First-principles data

Fe4CoPt3 (I4/mmm), (100) surface, 5.6 Å film / r2SCAN / density of electronic states g(E) within roughly 0.2 eV on either side of the Fermi level: 0.827 states/eV per atom / spin polarization P close to the Fermi level: -58.07 % / maximum local spin moment: 3.396 μB
Gd₂CuO₄ (gadolinium copper oxide) (I4/mmm, no. 139) / PBEsol / density of electronic states g(E) within roughly 0.2 eV on either side of the Fermi level: 0.108 states/eV per atom / spin polarization P close to the Fermi level: 9.12 % / maximum local spin moment: 6.769 μB
(110)-oriented intermetallic CrRh₂ surface (I4/mmm, no. 139), 9.4 Å slab / MS-PBEl / density of electronic states g(E) within roughly 0.2 eV on either side of the Fermi level: 1.072 states/eV per atom
Mn3Co (P63/mmc), (0001) surface, 3.9 Å film / r2SCAN / density of electronic states g(E) within roughly 0.2 eV on either side of the Fermi level: 1.325 states/eV per atom
(101̄0)-oriented intermetallic Y₃PtZn₂ surface (P3̄m1, no. 164), 8.5 Å slab / r2SCAN / density of electronic states g(E) within roughly 0.2 eV on either side of the Fermi level: 0.731 states/eV per atom
(010)-oriented intermetallic La₂IrPd surface (Amm2, no. 38), 3.9 Å slab / optB88-vdW / density of electronic states g(E) within roughly 0.2 eV on either side of the Fermi level: 0.761 states/eV per atom
(101̄0)-oriented intermetallic Y₂RhGa₃ surface (P6₃/mmc, no. 194), 14.2 Å slab / PBEsol / density of electronic states g(E) within roughly 0.2 eV on either side of the Fermi level: 0.498 states/eV per atom
intermetallic Ag₅Al (Cmmm, no. 65) / HSE06 / density of electronic states g(E) within roughly 0.2 eV on either side of the Fermi level: 0.251 states/eV per atom
Pd₅Au₂Sb (palladium gold antimonide) (I4/mmm, no. 139), (100) facet, 10.2 Å slab / v2-sregTM / density of electronic states g(E) within roughly 0.2 eV on either side of the Fermi level: 0.543 states/eV per atom
SrIr₂Ge₂ (strontium iridium germanide) (I4/mmm, no. 139), (100) facet, 8.4 Å slab / r2SCAN / density of electronic states g(E) within roughly 0.2 eV on either side of the Fermi level: 0.348 states/eV per atom
(112̄0)-oriented Hf₄GaGeC₂ surface (P6̄m2, no. 187), 8.2 Å slab / r2SCAN+rVV10 / density of electronic states g(E) within roughly 0.2 eV on either side of the Fermi level: 0.583 states/eV per atom
La3GeS2 (Immm), (001) surface, 6.3 Å film / r2SCAN / density of electronic states g(E) within roughly 0.2 eV on either side of the Fermi level: 0.469 states/eV per atom
TaNb2Al (P4/mmm), (110) surface, 11.9 Å film / rev-vdW-DF2 / density of electronic states g(E) within roughly 0.2 eV on either side of the Fermi level: 0.952 states/eV per atom
(101̄0)-oriented intermetallic Y₃Rh₂PdIn₃ surface (P6̄2m, no. 189), 12.9 Å slab / r2SCAN / density of electronic states g(E) within roughly 0.2 eV on either side of the Fermi level: 0.704 states/eV per atom
intermetallic SrRhGa₃ (I4mm, no. 107) / HSE06 / density of electronic states g(E) within roughly 0.2 eV on either side of the Fermi level: 0.444 states/eV per atom
VSn₄Se₁₀ (vanadium tin selenide) (C2/m, no. 12), two-dimensional structure, 2L / rVV10 (remark: doubtful: the cells may differ in a second way, such as a distortion that only some of them made, so their differences needn't come from the stated change) / density of electronic states g(E) within roughly 0.2 eV on either side of the Fermi level: 0.238 states/eV per atom / spin polarization P close to the Fermi level: 45.58 % / maximum local spin moment: 0.655 μB